Calculated properties

formula; case; functional; remark; TS Bader partial charge on the reacting Ru atom [e]; TS Bader partial charge on the reacting C atom [e]; TS Bader partial charge on the reacting Cl atom [e]
clean RuO2(110) surface; etch step CCl4(g) → CCl3 (on 1 Ru) + Cl (on 1 Ru), where the CCl3 is held only through its Cl, with no bond from its C to the surface (CCl4 breaking its C-Cl bond), 1.18 nm² cell; r²SCAN+rVV10; r2SCAN+rVV10's magnetism here may be an artefact; 1.77; 0.45; -0.36